Calculated properties

According to HSE06 on r²SCAN geometries, an O atom (bonded to 2 In and 2 Zn; 3.89 Å from the defect) at interstitial H (charge -1; as H on metal; nearest metals Zn at 1.6 Å, Zn at 1.7 Å, Zn at 2.7 Å, Zn at 2.8 Å and In at 2.8 Å) in amorphous oxide of In and Zn in the atomic ratio 1:5 (remark: such values missed their lab check; a learned potential made the glass; usually not the lowest form at this charge) has an electric quadrupole coupling constant C_Q of the O-17 nucleus of 3.09 MHz.

At the scalar-relativistic r²SCAN level, a neutral K atom interacting with a neutral Au atom in vacuum (lowest electronic state found, unrestricted calculation) shows an expectation value of S² at a separation of 2.2 Å of 0.00 and an expectation value of S² at a separation of 2.4 Å of 0.00.

At the r²SCAN+rVV10 level, polar orthorhombic (Pca21) HfO2 (polar-phase (101) in-plane lattice, ε_∥ = -3%, this phase in its lowest-energy epitaxial orientation) (remark: not checked against measurements) shows a shortest pseudocubic lattice parameter of 4.868 angstrom, an intermediate pseudocubic lattice parameter of 5.034 angstrom and a largest pseudocubic lattice parameter of 5.231 angstrom.

At the CCSD(T)//ωB97X-D3(BJ) level, gaseous AlH3(NCMe) (name: (acetonitrile)trihydridoaluminium) (remark: not checked against measurements) shows a vertical ionization energy of 9.79 eV, an ionization energy (adiabatic) of 8.59 eV, an AEA of 0.48 eV and a VDE (anion) of 1.81 eV.

At the LAK on r²SCAN geometries level, an In atom (neighbours O at 2.09, 2.14, 2.14, 2.18, 2.19 and 2.47 Å; nearest metal In at 3.24 Å; 4.74 Å from the defect) at an O vacancy holding one H (charge 0; as H on metal; the missing O was bonded to 2 In and 1 Ga; nearest metals In at 2.0 Å, In at 2.1 Å, In at 3.4 Å, In at 3.5 Å and In at 3.7 Å) in amorphous oxide of In and Ga in the atomic ratio 3:1 (remark: a learned potential made the glass; this form is never the stable one in HSE06) shows a site-projected s spin magnetisation (PAW sphere) of 0.002 electrons, a p-orbital spin population in the atom's PAW sphere of 0.001 electrons and a d-orbital spin population in the atom's PAW sphere of 0.001 electrons.

According to ωB97M-V//PBE0-D3(BJ), the gas-phase reaction NiCl2(CO) → NiCl2 + CO (remark: this method missed its lab check; a ground state's spin is unsure) has a bond-breaking enthalpy at 298 K of 46.1 kJ mol⁻¹, a Gibbs free energy change of the reaction at 298 K and 1 bar of 11 kJ mol⁻¹, a Gibbs free energy change of the reaction at 500 K and 1 bar of -13 kJ mol⁻¹ and a Gibbs free energy change of the reaction at 700 K and 1 bar of -37 kJ mol⁻¹.

According to PBE0-D3(BJ)//ωB97X-D3(BJ), the gas-phase dissociative ionization e⁻ + GaMe(dmae) → Ga(dmae) + CH3⁺ + 2 e⁻ (dmae: 2-dimethylaminoethoxo) (remark: not checked against measurements) has a thermodynamic energy threshold E_thr at 0 K of 11.09 eV.

At the r²SCAN-D4/SMD//B3LYP-D4 level, the Si–O bond-breaking reaction of the OH⁻ anion with the zirconium silicate cluster Si(OH)3-OZr(OH)3 in water (explicit solvation by 3 further H2O, 1 mol dm⁻³ etchant, associative mechanism as an alternative to the lowest route found) (remark: this method missed its lab check; the metal has fewer neighbors than in many solids, so may react far more easily than its film; the metal may hold too few waters; forms with a further bridge, which can be much lower, were left out) shows a Gibbs energy of activation at 25 °C taken as the largest increase from the reactants or any preceding minimum of 79.1 kJ mol⁻¹.

At the BEEF-vdW on rescaled rev-vdW-DF2 geometries level, Ga substituting for one Si atom at a depth of 6.1 Å in Si-terminated CoSi2(111) (remark: the same calculation in rev-vdW-DF2 missed its lab check on pure metals; the thin clean slab is slightly more stable with its upper planes slid) shows an E_form(Ga_Si) with respect to GaH3(g) − 3/2 H2(g) and solid Si of -0.69 eV.

According to HSE06 ΔSCF, an N atom (bonded to 1 H at 1.01 Å and 3 Ga at 1.96 to 1.97 Å; bonded to the added H; 1.3 Å into the GaN from the interface at the N face (000-1) of GaN) at interstitial H (charge +1; 2.3 Å into the GaN from the interface at the N face (000-1) of GaN) in a stack of Al2O3 on GaN(0001) (remark: atoms' shifts narrowly missed their lab check; one small model of the interface; the glass has partly ordered) has a change in the same atom's N 1s binding energy on introducing the defect of 1.16 eV.

According to r²SCAN + Boltzmann transport, CsCl-type RuAl(110) + 8.0 N/nm² (random deposition, annealed) (configurational average (2 samples), supercell area A = 101 Å²) (remark: this method missed its lab check on pure metals) has a 1 - p (0 for a specular surface) of 0.747, a Δρ·d per surface, thick-film limit, averaged over current directions of 8.15 μΩ cm nm, a (ρ − ρ_bulk)·d per surface of a thick film, current parallel to [001] of 4.34 μΩ cm nm and a (ρ − ρ_bulk)·d per surface of a thick film, current parallel to [1-10] of 11.95 μΩ cm nm.

At the GGA-PBEsol level, the Te–vacancy pair moving on the Ge sublattice in diamond-cubic germanium [Fd-3m] (path: the lowest for long-range travel, charge -2) shows a migration energy barrier of 1.02 eV.

At the HSE06 ΔSCF level, an O atom (bonded to 1 Si at 1.60 Å and 1 Hf at 1.95 Å with an angle of 130°; 0.8 Å into the amorphous SiO2 from the SiO2/HfO2 interface nearest the channel's lower face) in a stack of HfO2/nitrided SiO2 on Si(001) (remark: atoms' shifts narrowly missed their lab check; one small model of the interface) shows a ΔE_B(O 1s) relative to the average inside the amorphous SiO2 on the upper channel face of -0.84 eV.

According to r²SCAN-D4//ωB97X-D3(BJ), gaseous PH2Cl (name: chlorophosphine) (remark: not checked against measurements) has an ionization energy (adiabatic) of 9.46 eV, an AEA of 0.82 eV and a VDE (anion) of 2.49 eV.

At the DD-RSH-CAM level, Ti on Si's site in alpha-Si3N4 [P31c] (on the 6c site with 4 N neighbours at a mean 1.74 Å) (remark: this charge state isn't settled) shows a nearest-neighbour Ti–N distance, charge state +1 of 1.86 angstrom, an off-centre displacement of the Ti atom at charge +1 of 0.12 angstrom, a nearest-neighbour Ti–N distance, charge state 0 of 1.87 angstrom, an off-centre displacement of the Ti atom at charge 0 of 0.09 angstrom, a nearest-neighbour Ti–N distance, charge state -1 of 1.91 angstrom and an off-centre displacement of the Ti atom at charge -1 of 0.16 angstrom.

At the B2GP-PLYP-D3(BJ)//ωB97X-D3(BJ) level, gas-phase I⁺ formation via e⁻ + TeI → Te + I⁺ + 2e⁻ (remark: not checked against measurements) shows a thermodynamic energy threshold E_thr at 0 K of 12.05 eV.

According to PBE0-D3(BJ)/SMD//B3LYP-D4 with 12 explicit outer waters, the aqueous equilibrium [Cu(H2O)6]²⁺ + C4H13N3 ⇌ [Cu(C4H13N3)(H2O)2]²⁺ + 4 H2O (ligand, in any protonation state: diethylenetriamine) (remark: the same calculation in ωB97M-V/SMD missed its lab check; the method's mean absolute error on like measurements is 2.2 log units) has a base-10 logarithm of the binding constant K at 25 °C of 24.6.

At the harmonic transition-state theory on r²SCAN+rVV10//rev-vdW-DF2 level, splitting of Ti(HI)NI2* into TiNI2* + HI* on the mixed nitrogen/titanium-terminated TiN(100) surface (remark: the same calculation in rev-vdW-DF2 missed its lab check on barriers; a bond is so stretched that an adsorbate may be little more than its pieces) shows a log10 of the rate constant of the forward reaction in s⁻¹ at 200 °C of 10.1, a log10 of the rate constant of the forward reaction in s⁻¹ at 300 °C of 10.5 and a log10 of the rate constant of the forward reaction in s⁻¹ at 400 °C of 10.8.

At the r²SCAN level, the 11 non-hydroxyl O atoms (those within 4 Å of the defect) at interstitial H (charge +1; as a hydroxyl; nearest metals Zn at 2.6 Å, Zn at 2.6 Å, In at 2.8 Å, In at 2.9 Å and Ga at 3.2 Å) in low-density a-InGaZnO4 (ρ = 5.24 g/cm³) (remark: not checked against measurements; a learned potential made the glass; without the cell's charged background, about 0.2 eV higher per unit of positive charge) shows a mean initial-state O 1s core-level shift (CLS) in binding energy vs. the same atoms without the defect of 0.10 eV.

According to B3LYP-D4/C-PCM with no outer waters, [In(H2O)6]³⁺ in aqueous solution (octahedrally coordinated, singlet spin state) has an O-H bond distance (most positive H) of 0.974 angstrom, a ZPE of 389.9 kJ mol⁻¹ and a coordination number of indium of 6.

According to r²SCAN+rVV10//rev-vdW-DF2, the reaction Ni(CH2CHCH2)(Cp)* + H* → Ni(CH2CHCH2)* + CpH* on Ni/Si-terminated NiSi(010) (axes b < a < c) (remark: the same calculation in rev-vdW-DF2 missed its lab check; the path may rise further; only an estimate, as no saddle converged) has an activation energy E_a (reference: reactants adsorbed separately) of 0.90 eV.

At the ωB97M(2)//PBE0-D3(BJ) level, the gas-phase reaction Al(OEt)3 + H2S → Al(OEt)2(SH) + EtOH (remark: not checked against measurements; the saddle lies below the separated products; the reactants first form a complex; the barrier from the reactants' complex may be much higher) shows a one-step barrier height in enthalpy at 298 K with respect to the free reactants of -19.7 kJ mol⁻¹.

At the RPBE on rescaled r²SCAN geometries level, an isolated 1.17 nm thick (11-20) slab of tungsten carbide [P-6m2] (8 ML, T = 300 K, I ∥ [1-100]) (remark: not checked against measurements; functionals differ widely on its moments) shows a ballistic conductance normalised to width of 4.44 G₀/nm, a conductance per unit cross-section in the ballistic limit of 0.293 ×10¹⁵ S/m², a (G_bal/A)/(G_bal/A)_bulk of 1.07, a relative conductivity σ/σ_bulk (constant-τ approximation, same τ for both) of 0.734 and a G↑/(G↑ + G↓) in the ballistic limit (↑ = majority spin) of 56 %.

According to r²SCAN+rVV10, SiH3(NiPr2) on O-precovered Ru(0001) (quarter monolayer, hcp hollows, 2×2 periodicity) (coverage 0.99 per nm², reacted: split into SiC6H14N (on O and Ru) and 3 × H (on Ru), 3 Si-H bonds opened) (remark: not checked against measurements; other products may be lower) has a reactive adsorption energy from the gas (negative if exothermic) of -3.73 eV.

At the PBE0-D3(BJ)/SMD//B3LYP-D4 with 12 explicit outer waters level, the aqueous half-reaction [MoOF5]²⁻ + H⁺ + e⁻ ⇌ [MoF5(OH)]²⁻ (remark: the method's mean absolute error on like measurements is 0.19 V) shows a standard potential E° vs. SHE of -0.21 V.

According to r²SCAN+rVV10, the band of the O-H stretch of OH bonded to two Zr (5 modes per cell) at the reacting site before the step O-H* + HfCl4 → O-HfCl3* + HCl on hydroxylated monoclinic ZrO2(-111) (bridging OH density 4.5 nm⁻²) (in-plane cell area of 1.3 nm²) (remark: not checked against measurements) has an IR intensity per cell with the field normal to the surface of 37 km/mol.

According to PBE0-D3(BJ)//ωB97X-D3(BJ), the gas-phase dissociative electron attachment e⁻ + Sc(SiH3)Cl2 → Sc(SiH3)Cl⁻ + Cl (remark: not checked against measurements) has a thermodynamic energy threshold E_thr at 0 K of 3.77 eV.

At the LAK on r²SCAN geometries level, an O atom (bonded to 1 In and 2 Ga; 2.65 Å from the defect) at an O vacancy (charge +2; the missing O was bonded to 2 In and 1 Ga; nearest metals In at 2.4 Å, Ga at 2.6 Å, Ga at 2.8 Å, In at 3.0 Å and Ga at 3.2 Å) in amorphous indium gallium zinc oxide with an atomic ratio of In:Ga:Zn = 1:2:1 (remark: such values missed their lab check; a learned potential made the glass) shows an electric quadrupole coupling constant C_Q of the O-17 nucleus of 4.03 MHz.

According to transition-state theory on rev-vdW-DF2//r²SCAN+rVV10, the reaction GeCl4 → GeCl3* + Cl* on a-Al2O3 slab with 7.2 surface OH per nm² (1.11 nm² supercell, gas pressure 10 Pa) (remark: this method missed its lab check on sticking probabilities; a lower path may exist; includes a surface proton's move; one patch of a glass that a learned potential made; the saddle may be that of another motion; the slab has a lower form; with estimated vibrations) has a common logarithm of the forward reaction rate coefficient (per second, from the adsorbed state) at 250 °C of 5.1.

At the PBE0-D3(BJ)//ωB97X-D3(BJ) level, the gas-phase insertion SiH2I2 + SiCl2 → SiH2ISiCl2I (remark: the same calculation in ωB97M-V missed its lab check on activation energies) shows an enthalpy barrier at 298 K with respect to the free reactants on the singlet potential energy surface of 6.8 kJ mol⁻¹.

According to r²SCAN+rVV10, one N2 molecule in Si2N2O in non-crystalline form (at rest in the lowest-energy site of one cell, centered 2.48 Å from the nearest atom of the pristine glass, shortest contact N–O 2.48 Å) (remark: a learned potential made the glass; for the intact gas, which may also react with the glass) has a QTAIM charge of the molecule of -0.07 e, a guest molecule bond length of 1.111 angstrom, a largest atomic displacement u_max (glass atoms only) of 0.16 angstrom and a strain energy E_strain of the host glass of 0.16 eV.

At the DFT-LDA level, tetragonal (P42/nmc) HfO2 with Y on 3.12% of the cation sites, Gd on 3.12% of the cation sites and compensating vacancies on 1.56% of the O sites (stress-free, one quasi-random Hf30YGdO63 cell) (remark: not checked against measurements) shows a shortest pseudocubic lattice parameter of 5.022 angstrom, an intermediate pseudocubic lattice parameter of 5.033 angstrom and a largest pseudocubic lattice parameter of 5.084 angstrom.